With HSE06, we obtain for N_Al in Al1 N1 (net spin 2 μB at charge -2 and 1 μB at charge -3, in a metastable form at charge -3) a mass-weighted displacement ΔQ between charge states -2 and -3 of 2.60 amu^½ Å and a maximum atomic displacement between charge states -2 and -3 of 0.53 Å. With DD-r2SCAN, we obtain for Se_O in Ga1 In1 O4 Zn1 (space group P2/m) (with its cations ordered, on the O site with 1 Ga + 3 In neighbours at a mean 2.15 Å, net spin 1 μB at charge +1 and 0 μB at charge 0, in a metastable form at charge +1) (remark: one charge is never the lowest (negative U)) a mass-weighted displacement ΔQ between charge states +1 and 0 of 2.95 amu^½ Å and a maximum atomic displacement between charge states +1 and 0 of 0.23 Å. With HSE06, we obtain for Hg on Ga's site in wurtzite GaN (space group P63mc) (net spin 2 μB at charge +1 and 1 μB at charge 0) a mass-weighted displacement ΔQ between charge states +1 and 0 of 2.27 amu^½ Å and a maximum atomic displacement between charge states +1 and 0 of 0.14 Å. With HSE06, we obtain for Mg_Si in β-Si3N4 (space group P6_3/m) (net spin 1 μB at charge -1 and 0 μB at charge -2) a mass-weighted displacement ΔQ between charge states -1 and -2 of 1.06 amu^½ Å and a maximum atomic displacement between charge states -1 and -2 of 0.10 Å. Calculations on an N vacancy near the interface of SiO2 on the polar faces of GaN (3.9 Å into the GaN from interface 1, the Ga face, (0001), of GaN against SiO2, at a site bonded to 4 Ga) with HSE06 (remark: one site in one model; not converged with the cell's size; this method missed its lab check) yield a mass-weighted displacement ΔQ between charge states +3 and +1 of 7.9 amu^½ Å. Calculations on Ge_Zr in monoclinic ZrO2 (net spin 0 μB at charge 0 and 1 μB at charge -1) with HSE06 (remark: one charge is never the lowest (negative U)) yield a mass-weighted displacement ΔQ between charge states 0 and -1 of 4.56 amu^½ Å and a maximum atomic displacement between charge states 0 and -1 of 0.53 Å. With HSE06, we obtain for interstitial H near the interface of pseudomorphic Si0.5Ge0.5 on Si(001) (6.8 Å into the Si from interface 1, bonded to 2 Si at charge +1, bonded to 1 Si at charge -1) (remark: one site in one model; this method missed its lab check; includes rebonding) a mass-weighted displacement ΔQ between charge states +1 and -1 of 4.8 amu^½ Å. With DD-r2SCAN, we obtain for S on C's site in 4H-SiC (space group P63mc) (on the hexagonal site of C, net spin 1 μB at charge +1 and 0 μB at charge 0) a mass-weighted displacement ΔQ between charge states +1 and 0 of 1.16 amu^½ Å and a maximum atomic displacement between charge states +1 and 0 of 0.17 Å. With HISS, we obtain for Tc_Si in zinc-blende SiGe (space group F-43m) (an ordered alloy, net spin 2 μB at charge +1 and 1 μB at charge 0) a mass-weighted displacement ΔQ between charge states +1 and 0 of 1.05 amu^½ Å and a maximum atomic displacement between charge states +1 and 0 of 0.05 Å. With r2SCAN, we obtain for V_Al in alpha-Al2O3 (net spin 3 μB at charge 0 and 2 μB at charge -1) (remark: the spin is unsure) a mass-weighted displacement ΔQ between charge states 0 and -1 of 0.78 amu^½ Å and a maximum atomic displacement between charge states 0 and -1 of 0.05 Å. Calculations on oxygen vacancy (V_O) close to the interface between amorphous Al2O3 and amorphous SiO2 (1.4 Å into the amorphous SiO2 from interface 2, at a site bonded to 1 Al + 1 Si) with HSE06 (remark: one site in one model; not converged with the cell's size; this method missed its lab check; includes rebonding) yield a mass-weighted displacement ΔQ between charge states +2 and 0 of 28.4 amu^½ Å. Calculations on C on Si's site near the interface of nitrided SiO2 on the polar faces of 4H-SiC (5.8 Å into the 4H-SiC from interface 1, the Si face, (0001), of 4H-SiC against nitrided SiO2, at a site bonded to 4 C) with HSE06 (remark: one site in one model; one charge is only metastable; this method missed its lab check; includes rebonding) yield a mass-weighted displacement ΔQ between charge states 0 and -2 of 4.5 amu^½ Å. With HSE06, we obtain for Ru_Ga in As1 Ga1 (net spin 1 μB at charge 0 and 2 μB at charge -1) (remark: the spin is unsure) a mass-weighted displacement ΔQ between charge states 0 and -1 of 2.76 amu^½ Å and a maximum atomic displacement between charge states 0 and -1 of 0.12 Å. Calculations on As_O in monoclinic HfO2 (on the O site with 4 Hf neighbours at a mean 2.20 Å, net spin 1 μB at charge +4 and 0 μB at charge +3) with r2SCAN (remark: it has rearranged away from the named sites; one charge is never the lowest (negative U)) yield a mass-weighted displacement ΔQ between charge states +4 and +3 of 2.38 amu^½ Å and a maximum atomic displacement between charge states +4 and +3 of 0.10 Å. With HSE06, we obtain for a Ni_i-S_Si pair in Si (net spin 0 μB at charge 0 and 1 μB at charge -1, in a metastable form at charge 0) (remark: it has rearranged away from the named sites) a mass-weighted displacement ΔQ between charge states 0 and -1 of 1.46 amu^½ Å and a maximum atomic displacement between charge states 0 and -1 of 0.10 Å. Calculations on a V_O-Hf_Si pair in α-quartz SiO2 (net spin 0 μB at charge 0 and 1 μB at charge -1) with DD-r2SCAN (remark: the same atoms are lower as another defect) yield a mass-weighted displacement ΔQ between charge states 0 and -1 of 2.34 amu^½ Å and a maximum atomic displacement between charge states 0 and -1 of 0.20 Å. With HISS, we obtain for Pt_Hf in Hf1 O4 Zr1 (space group Pc) (net spin 1 μB at charge -5 and 0 μB at charge -6) (remark: it has rearranged away from the named sites; one charge is never the lowest (negative U); an unsure charge correction) a mass-weighted displacement ΔQ between charge states -5 and -6 of 3.48 amu^½ Å and a maximum atomic displacement between charge states -5 and -6 of 0.17 Å. With HSE06, we obtain for oxygen vacancy (V_O) close to the interface between amorphous SiO2 and amorphous InGaZnO4 (model 2) (1.7 Å into the amorphous SiO2 from interface 1, at a site bonded to 2 Si) (remark: one site in one model; includes a wider rearrangement of the stack; not converged with the cell's size; this method missed its lab check; includes rebonding) a mass-weighted displacement ΔQ between charge states +2 and 0 of 25.0 amu^½ Å. With HSE06, we obtain for near-interface V_O in a Hf0.5Zr0.5O2/SiO2/Si(001) heterostructure (3.7 Å into the amorphous Hf0.5Zr0.5O2 from interface 3, the second interface of SiO2 with Hf0.5Zr0.5O2, at a site bonded to 2 Hf + 1 Zr) (remark: one site in one model; a lower structure may be missing; this method missed its lab check; includes rebonding) a mass-weighted displacement ΔQ between charge states +2 and 0 of 18.6 amu^½ Å. Calculations on Ir on In's site in zinc-blende InP (space group F-43m) (net spin 2 μB at charge 0 and 3 μB at charge -1) with DD-r2SCAN (remark: the spin is unsure) yield a mass-weighted displacement ΔQ between charge states 0 and -1 of 2.32 amu^½ Å and a maximum atomic displacement between charge states 0 and -1 of 0.10 Å. Calculations on V_Zn in O1 Zn1 (net spin 1 μB at charge -1 and 0 μB at charge -2) with DD-r2SCAN yield a mass-weighted displacement ΔQ between charge states -1 and -2 of 2.58 amu^½ Å and a maximum atomic displacement between charge states -1 and -2 of 0.17 Å. With HSE06, we obtain for interstitial H near the interface of HfO2/SiO2 on Si0.5Ge0.5(001) strained to Si (6.7 Å into the Si0.5Ge0.5 from interface 1, the upper (001) face of Si0.5Ge0.5 against SiO2, bonded to 1 Ge + 1 Si at charge +1, bonded to 1 Si at charge -1) (remark: one site in one model; includes a wider rearrangement of the stack; its depth differs with its charge; this method missed its lab check; includes rebonding) a mass-weighted displacement ΔQ between charge states +1 and -1 of 24.2 amu^½ Å. With HSE06, we obtain for oxygen vacancy (V_O) close to the interface between amorphous HfO2 and amorphous InGaZn4O7 (2.9 Å into the amorphous InGaZn4O7 from interface 2, at a site bonded to 1 Ga + 3 Zn) (remark: one site in one model; one charge is only metastable; the glass itself may hold the carrier; a lower structure may be missing; this method missed its lab check; includes rebonding) a mass-weighted displacement ΔQ between charge states +2 and 0 of 16.6 amu^½ Å. Calculations on P_O in bixbyite In2O3 (space group Ia-3) (net spin 1 μB at charge +4 and 0 μB at charge +3) with DD-r2SCAN (remark: it has rearranged away from the named sites; one charge is never the lowest (negative U)) yield a mass-weighted displacement ΔQ between charge states +4 and +3 of 8.24 amu^½ Å and a maximum atomic displacement between charge states +4 and +3 of 0.69 Å.